CaBaTi2O6 (Amm2) | LDA | polycrystalline transverse sound velocity: 3.698 km/s | θD from the mean sound velocity: 535.7 K
Nb3Cu2AuZn6 (Cmmm) | MACE-MPA-0 (machine-learned potential) | polycrystalline transverse sound velocity: 2.390 km/s | θD from the mean sound velocity: 322.9 K